| compound | space group | case | theory | electron work function [eV] | observed |
|---|---|---|---|---|---|
| Ti₂Mo₄CoAl(101̄7) slab | R3̄m | - | r2SCAN meta-GGA | 3.98 | - |
| TiSi₂(001) slab | I4₁/amd | - | r2SCAN meta-GGA | 4.18 | TiSi2 (Fddd): work function = 4 eV |
| ScHf8TiN12 | P-1 | (001) surface | r2SCAN meta-GGA | 3.63 | - |
| Zr₂NbGe₂(211) slab | P4/mbm | - | r2SCAN meta-GGA | 3.98 | - |
| CaCu₂Ga₂(103) slab | I4/mmm | - | r2SCAN meta-GGA | 4.01 | - |
| TbCrSi(201) slab | Pnma | - | r2SCAN meta-GGA | 3.51 | - |
| MoN(101̄3) slab | P6₃/mmc | - | r2SCAN meta-GGA | 3.92 | MoN (phase not stated): work function = 5.33 eV (capacitor top electrode material) |
| Rb₂Na(101̄0) slab | P6₃/mmc | another termination | r²SCAN+rVV10 | 2.16 | - |